BiSnSbO₆ (P3̄1c), temp. 600 K / DFT-r2SCAN / percentage ratio of third-order to harmonic forces under classical thermal sampling 19 / 100 × τ_4ph⁻¹/τ_total⁻¹ for heat-carrying modes 13 / percentage of κ_lat carried by phonon coherences 18